First-principles data

r2SCAN meta-GGA gives fcc gallium a heat of formation of 0.14 eV/atom.
r2SCAN meta-GGA gives TcSiP (Cm) a heat of formation of -0.52 eV/atom.
vdW-DF3-opt2 predicts that ZnAsS3 (C2/m) has a heat of formation of -0.25 eV/atom.
r2SCAN meta-GGA predicts that LaRu2Ge2 (I4/mmm) has a heat of formation of -0.74 eV/atom.
DFT (PBE) gives Li2TiNiAl4 (P4/mmm) a heat of formation of -0.33 eV/atom.
r2SCAN meta-GGA predicts that SrRuBH (P4/nmm) has a heat of formation of -0.50 eV/atom.
DFT (PBE) gives ZrCuGeSb (P4/nmm) a heat of formation of -0.42 eV/atom.
r2SCAN meta-GGA gives MgIr4Al3 (P4/mmm) a heat of formation of -0.95 eV/atom.
rev-vdW-DF2 predicts that Hg3(SO4)S2 (Cm) has a heat of formation of -0.72 eV/atom.
r2SCAN meta-GGA gives NiBeSi3 (P3m1) a heat of formation of -0.01 eV/atom.
r2SCAN meta-GGA gives LaRhP (I41md) a heat of formation of -1.39 eV/atom.
r2SCAN+rVV10 gives potassium trithiostannate (Cmcm) a heat of formation of -1.06 eV/atom.
r2SCAN+rVV10 predicts that LiBI4 (I-4) has a heat of formation of -0.48 eV/atom.
r2SCAN+rVV10 predicts that caesium germanium bromide (Amm2) has a heat of formation of -1.24 eV/atom.
HSE06 hybrid DFT gives sodium lanthanum oxide (I41/amd) a heat of formation of -2.74 eV/atom.
r2SCAN meta-GGA gives LuZr3 (Pm-3m) a heat of formation of 0.11 eV/atom.